DFT results

monoclinic gallium oxide, pair made of a C substitutional on O and a C substitutional on O (CO–CO), charge -2, at a 3-fold site of O, Ci but nearly C2h symmetry, local vibrational mode: the highest of 3, shared by the defect's C and C by r2SCAN (remark: its lab check passed, but had no case like this) → harmonic vibrational frequency shift on substituting ¹³C for both ¹²C atoms of the defect -34.5 cm-1
α-gallium nitride, pair made of interstitial N and a H interstitial (Nᵢ–Hᵢ), charge +1, C1 symmetry, local vibrational mode: the 6th highest of 7, in a phonon gap by r2SCAN (remark: its lab check passed, but had no case like this) → H→D isotope shift of the defect's harmonic vibrational frequency -11.8 cm-1, ratio of harmonic wavenumbers before and after replacing the H atom in the defect with deuterium 1.026, harmonic wavenumber shift Δν for ¹⁵N-for-¹⁴N substitution at the defect's nitrogen atom -8.1 cm-1, ¹⁴N → ¹⁵N isotope shift of the harmonic frequency for an N atom 1.34 Å from the defect N atom -3.0 cm-1
cubic indium phosphide (F4̄3m, No. 216), pair made of an O substitutional on P and a Cd substitutional on In (OP–CdIn), charge 0, C3v symmetry, local vibrational mode: the highest of 2, 2-fold degenerate by r2SCAN (remark: the structure may be metastable in r2SCAN) → harmonic ¹⁶O → ¹⁸O isotope shift for the defect O atom -19.7 cm-1
α-quartz silica, pair made of an O vacancy and a B substitutional on Si (VO–BSi), charge +1, C1 symmetry, local vibrational mode: the 2nd highest of 4 by r2SCAN (remark: its lab check passed, but had no case like this) → harmonic vibrational frequency shift on substituting ¹⁰B for the defect's ¹¹B 36.6 cm-1
4H-silicon carbide, pair made of interstitial C and a Sc substitutional on Si (Cᵢ–Sc_{Si}), 4H polytype, charge -1, Cs symmetry, local vibrational mode: the highest of 3, mainly a stretch of C-C by r2SCAN → Δω_harm (¹²C→¹³C at defect C) -33.9 cm-1, ¹²C→¹³C isotope shift of the harmonic frequency for one C atom 1.35 Å from the defect's C -22.9 cm-1
beta-silicon nitride (P6₃/m, No. 176), pair made of Si on the N site and a Hf substitutional on Si (SiN–HfSi), charge +3, Cs symmetry, local vibrational mode: the 3rd highest of 3 found about its light atoms, mostly of atoms other than the defect's Si, in a phonon gap by r2SCAN (remark: its lab check passed, but had no case like this; further local modes may be missing; may lie within the host's longitudinal optical band) → Δω_harm (²⁸Si→³⁰Si at defect Si) -0.5 cm-1
silicon-I, pair made of an O interstitial and B on a lattice site (Oᵢ–B_{Si}), charge -1, C1 but nearly Cs symmetry, local vibrational mode: the highest of 5, an asymmetric Si-O-Si stretch by r2SCAN → harmonic ¹⁶O → ¹⁸O isotope shift for the defect O atom -52.9 cm-1
HfSiO4 (I41/amd), P on Si's site next to interstitial H, charge 0, Cs symmetry, local vibrational mode: the 5th highest of 6, in a phonon gap by r2SCAN (remark: its lab check passed, but had no case like this) → H→D isotope shift of the defect's harmonic vibrational frequency -51.5 cm-1, ratio of harmonic wavenumbers before and after replacing the H atom in the defect with deuterium 1.066